DFT results

Task: estimate the ωB97M-V/SMD//B3LYP-D4 result for the reaction in which H2O2 oxidizes the Si-Si bond of the silicon model cluster Si(SiH3)2(OH)-SiH3 in water (explicit solvation by 2 extra waters, 1 molar etchant, oxidation in more than one elementary step) (remark: this method missed its lab check).
Answer: electronic energy of the reactant complex relative to the separated reactants -34.8 kJ/mol, electronic energy of the first transition state relative to the separated reactants (Si-O forms and 2 H transfers) 35.6 kJ/mol, electronic energy of the intermediate relative to the separated reactants (adduct) 34.9 kJ/mol, electronic energy of the second transition state relative to the separated reactants (Si-O forms, Si-Si breaks, O-O breaks and H transfer) 55.6 kJ/mol and electronic energy of the product complex relative to the separated reactants -560.9 kJ/mol

Task: estimate the ωB97M-V/SMD//B3LYP-D4 result for NH3 attack on a Si(OH)F2-OSiH3 cluster representing SiO2 with Si–O bond rupture in aqueous medium (3 extra explicit H2O, [etchant] = 1 M, associative pathway) (remark: this method missed its lab check).
Answer: electronic energy of the reactant complex relative to the separated reactants -65.6 kJ/mol, electronic energy of the first transition state relative to the separated reactants (Si-N forms) -36.7 kJ/mol, electronic energy of the first intermediate relative to the separated reactants (adduct) -68.2 kJ/mol, electronic energy of the second transition state relative to the separated reactants (Si-O forms) -40.2 kJ/mol, electronic energy of the second intermediate relative to the separated reactants (adduct) -60.9 kJ/mol and electronic energy of the third transition state relative to the separated reactants (3 H transfers) -21.3 kJ/mol